We ran MACE-MPA-0 (machine-learned potential) on ZnPt4Fe (P4/mmm, #123) and found that its Voigt–Reuss–Hill shear modulus is 77.11 GPa, its E_VRH is 206.7 GPa, its second-order elastic constant C11 is 361.7 GPa, its second-order elastic constant C12 is 108.7 GPa, its second-order elastic constant C13 is 176.2 GPa and its second-order elastic constant C33 is 295.8 GPa.

When Pd15Nb2HfSi3 (Cmmm, #65) is calculated with PET-OMAD-S (machine-learned potential), the Voigt–Reuss–Hill shear modulus is 74.03 GPa, the E_VRH is 196.4 GPa, the highest zone-center phonon frequency of the computed cell is 346.2 cm^-1, the energy of mixing ΔE_mix (reference states: NbPd5Si and HfPd5Si, both in space group P4/mmm) is -2.864 meV per atom, the polycrystalline Poisson's ratio ν (Hill average) is 0.327 and the longitudinal wave velocity of the polycrystalline aggregate is 5.175 km s⁻¹.